Computed values

Task: estimate the PET-OMat-S (machine-learned potential) result for V2Nb3N5 (P-6m2).
Answer: lowest Γ-point phonon frequency excluding acoustic modes (imaginary reported as negative) 112.8 1/cm

Q: What does Stillinger-Weber (force field) give for CdZn5Se3Te3 (P3m1)?
A: The lowest Γ-point phonon frequency excluding acoustic modes (imaginary reported as negative) is 30.63 1/cm.